Simulation summary

CuO (space group P3121), double counting: following, bands: pbesol, kelvin: 600
functional: PBEsol+DMFT at 600 K, paramagnetic
maximum persistent local moment μ_loc (one Cartesian component, paramagnetic DMFT): 0.85 Bohr magnetons
maximum instantaneous local moment along a single axis (DMFT): 0.94 Bohr magnetons

V3BiO6 (space group Pbcm)
functional: r2SCAN+U+rVV10
ρ: 6.76 g/cm^3
signed distance to the hull of all other phases (positive above): 27 meV/atom